Calculated properties

[r²SCAN] LiCaSi in Immm: site magnetic moment (max.) = 0.08 μ_B, magnetic polarization J = 0.07 T, unsigned degree of spin polarisation at EF = 31 %, E(lowest non-FM order) − E(FM) = 22 meV per magnetic atom
[r²SCAN] Li3FeMoO5 in P1 (remark: the magnetic order is undecided): site magnetic moment (max.) = 3.84 μ_B, magnetic polarization J = 0.22 T, E(lowest non-FM order) − E(FM) = -44 meV per magnetic atom
[r²SCAN] SrOs2O6 in P-31m: site magnetic moment (max.) = 1.19 μ_B, magnetic polarization J = 0.00 T, E(lowest non-FM order) − E(FM) = -328 meV per magnetic atom
[r²SCAN] V2ZnB2 in Cmmm (remark: the magnetic order is undecided): site magnetic moment (max.) = 0.40 μ_B, magnetic polarization J = 0.00 T, unsigned degree of spin polarisation at EF = 0.0 %, E(lowest non-FM order) − E(FM) = -2.2 meV per magnetic atom
[r²SCAN] Zr3Re2 in I4/mmm (remark: the magnetic order is undecided): site magnetic moment (max.) = 0.24 μ_B, unsigned degree of spin polarisation at EF = 31 %
[HSE] NiAs-type manganese selenide: site magnetic moment (max.) = 4.47 μ_B, magnetic polarization J = 0.00 T, E(lowest non-FM order) − E(FM) = -123 meV per magnetic atom
[r²SCAN] Zr2NbGa2 in P4/mbm: site magnetic moment (max.) = 0.67 μ_B, magnetic polarization J = 0.00 T, unsigned degree of spin polarisation at EF = 0.0 %, E(lowest non-FM order) − E(FM) = -14 meV per magnetic atom
[r²SCAN] Fe2CoAl in F-43m: site magnetic moment (max.) = 2.77 μ_B, magnetic polarization J = 1.54 T, unsigned degree of spin polarisation at EF = 56 %, E(lowest non-FM order) − E(FM) = 102 meV per magnetic atom
[r2SCAN+U] Li2VO3 in Cmcm (remark: the magnetic order is undecided): site magnetic moment (max.) = 0.74 μ_B, magnetic polarization J = 0.00 T, E(lowest non-FM order) − E(FM) = 0.0 meV per magnetic atom
[r²SCAN] ThUBe26 in F432: site magnetic moment (max.) = 2.24 μ_B, magnetic polarization J = 0.11 T, unsigned degree of spin polarisation at EF = 12 %, E(lowest non-FM order) − E(FM) = 6 meV per magnetic atom
[r²SCAN] RuO3 in R-3c (remark: the magnetic order is undecided): site magnetic moment (max.) = 0.58 μ_B, magnetic polarization J = 0.00 T, unsigned degree of spin polarisation at EF = 0.0 %, E(lowest non-FM order) − E(FM) = -1 meV per magnetic atom
[r2SCAN+rVV10] Ba2N2Cl in C2/c: site magnetic moment (max.) = 0.04 μ_B, magnetic polarization J = 0.02 T, unsigned degree of spin polarisation at EF = 51 %